r²SCAN run on SnGeO4 [Cm] finished: average first-shell bond length around the Sn site = 2.034 Å
MACE-MPA-0+D3(BJ) (machine-learned potential) run on monoclinic Hf2Zn2GeO8 [C2/m, monoclinic] (remark: without LO-TO splitting) finished: highest optical phonon frequency at Γ = 684 cm-1
MS1 run on trigonal Mo2WS2Se4 [P3m1, trigonal] (remark: doubtful: it includes the strain energy of another functional's geometry) finished: E_form = -0.66 eV per atom
LDA+U run on trigonal VMnKF6 [P312, trigonal], -3% biaxial strain in the (0001) plane finished: net magnetization = 0.78 μB/atom
GGA-PBEsol run on rhombohedral SbCr2AlO6 [R3, rhombohedral] finished: Θ_D (elastic) = 571.3 K
PET-OMat-S (machine-learned potential) run on rhombohedral NiMn6Fe2Sc3 [R-3m, rhombohedral] finished: lowest q = 0 optical phonon frequency ν_opt (minus sign if imaginary) = 112.3 cm-1
r²SCAN run on Ni7AuIn4 [P-6m2] finished: E_form = 0.02 eV per atom
rSCAN run on monoclinic MnY2Mg2S6 [C2/m, monoclinic] (remark: doubtful: it includes the strain energy of another functional's geometry) finished: E_form = -1.87 eV per atom